Computed values

| Crystal | Case | Functional | Remark | Result |
|---|---|---|---|---|
| gaseous Fe(CO)3(PF3) | name: tricarbonyl(trifluorophosphine)iron | r2SCAN-D4//ωB97X-D3(BJ) | not checked against measurements | anion VDE 3.37 eV |
| gaseous TiF4(CO) | name: carbonyltetrafluorotitanium | CCSD(T)//ωB97X-D3(BJ) | not checked against measurements; a large triples correction | anion VDE (anion is a weakly bound complex of fragments) 2.75 eV |
| gaseous Ni(CO)2(NCMe) | name: (acetonitrile)dicarbonylnickel | ωB97M-V//ωB97X-D3(BJ) | not checked against measurements | anion VDE 0.57 eV |
| gaseous WCp(NO) | name: (cyclopentadienyl)(nitrosyl)tungsten | CCSD(T)//ωB97X-D3(BJ) | not checked against measurements | anion VDE 1.74 eV |